Formula & Space group & System & Method & Remark & Result \\
\hline
orthorhombic Ir₂RuWO₈ & Cmmm & (100)-plane biaxial strain: -3% & MACE-MPA-0 (machine-learned potential) & - & strain energy per atom 33.52 meV/atom; mean in-plane normal stress in the tension-positive convention -16.78 GPa \\
Fe2Pt3 & R-3m & -0.5% biaxial strain in the (0001) plane & SevenNet-0 (machine-learned potential) & - & strain energy per atom 1.579 meV/atom; mean in-plane normal stress in the tension-positive convention -3.776 GPa \\
orthorhombic Ru₂Si & Pnma & under biaxial strain of +2% in the (100) plane, other dimensions fixed & PET-OMat-S (machine-learned potential) & - & strain energy per atom 18.70 meV/atom; mean in-plane normal stress in the tension-positive convention 10.81 GPa \\
orthorhombic Zr₂SrBaO₆ & Imm2 & ε_[001] = +2.4%, uniaxial & r2SCAN & - & strain energy per atom 6.046 meV/atom; tension-positive uniaxial stress 5.796 GPa \\
thiospinel Ir₂CuS₄ & - & under biaxial strain of -4.5% in the (001) plane, other dimensions fixed & PBE & - & strain energy per atom 64.94 meV/atom; mean in-plane normal stress in the tension-positive convention -14.54 GPa \\
monoclinic Ti₂WHfSi₄ & Pm & ε_[010] = +1%, uniaxial & PET-OMAD-S (machine-learned potential) & - & strain energy per atom 1.047 meV/atom; tension-positive uniaxial stress 1.948 GPa \\
hexagonal Mn₂Ti & P6₃/mmc & ε_[11̄00] = -3%, uniaxial & PET-OMAD-S (machine-learned potential) & - & strain energy per atom 5.205 meV/atom; tension-positive uniaxial stress -4.674 GPa \\
R8 germanium & - & (112̄0)-plane biaxial strain: -2.25% & Tersoff (force field) & doubtful: the reference from which the result counts may be unsound & strain energy per atom 58.30 meV/atom \\
orthorhombic GeSi₄C₄Sn & Imm2 & (001)-plane biaxial strain: -3% & PBEsol & doubtful & strain energy per atom 22.02 meV/atom \\
monoclinic Si₆C₅Ge & Cm & (010)-plane biaxial strain: -1.5% & PBEsol & doubtful & strain energy per atom 8.234 meV/atom \\
cubic GaV₆Si & Pm3̄ & (001)-plane biaxial strain: +3% & PBE & doubtful & strain energy per atom 17.59 meV/atom \\
orthorhombic SnHfO₄ & Cmmm & +3% shear deformation between [010] and [001] & PBE & - & strain energy per atom 3.191 meV/atom; τ 2.680 GPa \\
cubic AgScRb₂Br₆ & Fm3̄m & under biaxial strain of +4.5% in the (111) plane, other dimensions fixed & PBE & - & strain energy per atom 18.43 meV/atom; mean in-plane normal stress in the tension-positive convention 1.680 GPa \\
tetragonal Ti₂ZrBa₃O₉ & P4mm & (001)-plane biaxial strain: +1% & PBEsol & - & strain energy per atom 2.182 meV/atom; mean in-plane normal stress in the tension-positive convention 2.800 GPa \\
Ga₄In₂Se₃S₃ & - & sheet, uniaxial ε = +6% along the shortest lattice translation & MACE-MPA-0 (machine-learned potential) & - & strain energy per atom 19.15 meV/atom; uniaxial stress (tension positive) 3.007 N/m \\
tetragonal Al₄CuRu & P4/mmm & under biaxial strain of +2% in the (001) plane, other dimensions fixed & r2SCAN & doubtful & strain energy per atom 9.607 meV/atom \\